DFT results

Q: What does LAK on r²SCAN geometries give for an O atom (bonded to 3 In and 1 Zn; 2.99 Å from the defect) at an O vacancy with one H 3.1 Å away (charge -1; as H on metal; the missing O was bonded to 3 In; the metals nearest to the vacant site are In at 1.5 Å, In at 2.1 Å, In at 2.4 Å, Zn at 2.4 Å and In at 3.6 Å) in amorphous In-Zn-O with In:Zn = 2:1 (remark: such values missed their lab check; a learned potential made the glass; it may ionize in a larger cell; metals trap two of the electrons, and in HSE06 such forms are almost never as stable as charge +1; includes a lasting rearrangement of the glass)?
A: The electric quadrupole coupling constant C_Q of the O-17 nucleus is 2.10 MHz.